Simulation summary

CHOH adsorbed on Ir(111) precovered with 1.9 (EtCp) per nm², 1.61 nm² cell | RPBE//rev-vdW-DF2 (remark: the same calculation in rev-vdW-DF2 missed its lab check on clean surfaces; the clean surface's cell may differ in width) | ΔΔE_ads vs. clean surface (positive = weaker binding): 0.23 eV
Mo((CH3)3CN)2(N(CH3)2)2 adsorbed on Mo(110) precovered with 9.1 CO per nm², periodic surface cell of 1.75 square nanometres | RPBE//rev-vdW-DF2 (remark: the same calculation in rev-vdW-DF2 missed its lab check on clean surfaces; it binds differently on the clean surface) | ΔΔE_ads vs. clean surface (positive = weaker binding): 2.37 eV